Calculations on MgV2O6 (C2/m, No. 12) with r2SCAN+rVV10 yield a theoretical density of 3.78 g/cm³, an energy above the convex hull of competing phases of -13 meV/atom and an E_coh of 5.89 eV atom⁻¹.
With r2SCAN+U, we obtain for LaMo2O6 (P21, No. 4) a theoretical density of 5.64 g/cm³ and an energy above the convex hull of competing phases of 71 meV/atom.
Calculations on ZrSnSiO6 (C2/m, No. 12) with DFT (r2SCAN) yield a theoretical density of 5.47 g/cm³, an energy above the convex hull of competing phases of 41 meV/atom and an E_coh of 6.27 eV atom⁻¹.
Calculations on Y2AgCuO4 (P2/c, No. 13) with DFT (r2SCAN) yield a theoretical density of 5.68 g/cm³, an energy above the convex hull of competing phases of 109 meV/atom and an E_coh of 5.80 eV atom⁻¹.
Calculations on Sr2Mg3O5 (Cmcm, No. 63) with DFT (r2SCAN) yield a theoretical density of 4.20 g/cm³, an energy above the convex hull of competing phases of 72 meV/atom and an E_coh of 5.19 eV atom⁻¹.
Calculations on Rb3Fe2GaO6 (P2221, No. 17) with DFT (r2SCAN) yield a theoretical density of 4.44 g/cm³, an energy above the convex hull of competing phases of 10 meV/atom and an E_coh of 4.48 eV atom⁻¹.
Calculations on Fe3Cu5 (C2/m, No. 12) with DFT (r2SCAN) yield a theoretical density of 8.67 g/cm³, an energy above the convex hull of competing phases of 22 meV/atom, an E_coh of 4.16 eV atom⁻¹ and a DOS at the Fermi level of 0.43 per eV per atom.
With DFT (r2SCAN), we obtain for Cr3IrS6 (R-3, No. 148) a theoretical density of 5.25 g/cm³, an energy above the convex hull of competing phases of 41 meV/atom and an E_coh of 4.40 eV atom⁻¹.
Calculations on PdTiS2 (P21/m, No. 11) with r2SCAN+rVV10 yield a theoretical density of 5.32 g/cm³, an energy above the convex hull of competing phases of 82 meV/atom and an E_coh of 4.97 eV atom⁻¹.
Calculations on SrCoPd (P21/m, No. 11) with DFT (r2SCAN) yield a theoretical density of 6.54 g/cm³, an energy above the convex hull of competing phases of 47 meV/atom, an E_coh of 3.90 eV atom⁻¹ and a DOS at the Fermi level of 0.40 per eV per atom.
Calculations on FeRuSi (P-62m) with DFT (r2SCAN) yield a theoretical density of 7.97 g/cm³, an energy above the convex hull of competing phases of 109 meV/atom, an E_coh of 5.55 eV atom⁻¹ and a DOS at the Fermi level of 0.37 per eV per atom.
Calculations on Ru2VO7 (P2/c, No. 13) with r2SCAN+rVV10 yield a theoretical density of 5.88 g/cm³, an energy above the convex hull of competing phases of 10 meV/atom and an E_coh of 5.44 eV atom⁻¹.